[transition-state theory on PBEsol with r2SCAN+rVV10's prefactor] a single Mo adatom at a close-packed step, with Bi in every second site of its edge, of Mo(110) (remark: the same calculation in r2SCAN+rVV10 missed its lab check on barriers; the adatom is metastable, as it's lower once it enters or rearranges the surface; the added element's arrangement is assumed; the prefactor is assumed, and may be tenfold off): kex,down per path (T = 25 °C) = 150000 s⁻¹, kex,down per path (T = 100 °C) = 3.9e+06 s⁻¹, kex,down per path (T = 250 °C) = 1.7e+08 s⁻¹, kex,down per path (T = 400 °C) = 1.4e+09 s⁻¹